First-principles data

LiTaO2F2 [No. 14] by r²SCAN -> valence-band separation E_v1 − E_v2 0.00 eV
β-tellurium(VI) oxide by r²SCAN -> valence-band separation E_v1 − E_v2 0.00 eV
Li3YBi2S6 [C2/m] by r²SCAN -> valence-band separation E_v1 − E_v2 0.71 eV
Na2TlCl3 [No. 26] by r2SCAN+rVV10 -> valence-band separation E_v1 − E_v2 0.51 eV
TlBr2 [No. 52] by r2SCAN+rVV10 -> valence-band separation E_v1 − E_v2 0.00 eV
BaNb2O3(AsO4)2 [No. 166] by r²SCAN -> valence-band separation E_v1 − E_v2 0.00 eV
W2MoSe4S2 [P3m1] by r2SCAN+rVV10 -> valence-band separation E_v1 − E_v2 0.17 eV
BaZnCl4 [Pbcn] by r2SCAN+rVV10 -> valence-band separation E_v1 − E_v2 0.00 eV
C6H18I2N2 [No. 14] by r2SCAN+rVV10 -> valence-band separation E_v1 − E_v2 0.00 eV
BaSrGeS4 [P21/m] by r2SCAN+rVV10 -> valence-band separation E_v1 − E_v2 0.13 eV
BeSb2 [No. 15] by r2SCAN+rVV10 -> valence-band separation E_v1 − E_v2 0.00 eV
RbLiCdTe2 [I-4m2] by r2SCAN+rVV10 -> valence-band separation E_v1 − E_v2 0.00 eV
C8H16Br4S4Sn [Cmcm] by r2SCAN+rVV10 -> valence-band separation E_v1 − E_v2 0.00 eV
TlSe-type thallium indium sulfide [No. 140] by r2SCAN+rVV10 -> valence-band separation E_v1 − E_v2 1.08 eV
C10H8N2O2 [No. 15] by r2SCAN+rVV10 -> valence-band separation E_v1 − E_v2 0.00 eV
Fr3IF2 [No. 71] by r2SCAN+rVV10 -> valence-band separation E_v1 − E_v2 0.02 eV
Rb5O2F [No. 63] by r2SCAN+rVV10 -> valence-band separation E_v1 − E_v2 0.00 eV
Cs2NaCl3 [No. 63] by r2SCAN+rVV10 -> valence-band separation E_v1 − E_v2 0.00 eV
RbBiIn2Br6 [No. 146] by r2SCAN+rVV10 -> valence-band separation E_v1 − E_v2 0.21 eV
Cs3TaTe2S2 [No. 42] by r2SCAN+rVV10 -> valence-band separation E_v1 − E_v2 0.08 eV
chalcopyrite GaAlN2 by r²SCAN -> valence-band separation E_v1 − E_v2 0.00 eV
BaAg2SnSeS3 [No. 1] by r2SCAN+rVV10 -> valence-band separation E_v1 − E_v2 1.74 eV
SiH2Br2 [No. 43] by r2SCAN+rVV10 -> valence-band separation E_v1 − E_v2 0.00 eV
RbBa2TaO5 [No. 71] by r²SCAN -> valence-band separation E_v1 − E_v2 0.08 eV
Na2CeGeTe4 [No. 10] by r2SCAN+rVV10 -> valence-band separation E_v1 − E_v2 0.42 eV
NbO2F [Ima2] by r²SCAN -> valence-band separation E_v1 − E_v2 0.01 eV
SrAl2Sb2O7 [No. 155] by r²SCAN -> valence-band separation E_v1 − E_v2 0.66 eV
BaGa2Te4 [No. 66] by r2SCAN+rVV10 -> valence-band separation E_v1 − E_v2 0.00 eV
Cs4HgP2S8 [P-1] by r2SCAN+rVV10 -> valence-band separation E_v1 − E_v2 0.03 eV
thallous molybdate [No. 5] by r²SCAN -> valence-band separation E_v1 − E_v2 0.39 eV
K2B12H12 [Fm-3] by r²SCAN -> valence-band separation E_v1 − E_v2 0.00 eV
Na2ScReO6 [No. 148] by r²SCAN -> valence-band separation E_v1 − E_v2 0.00 eV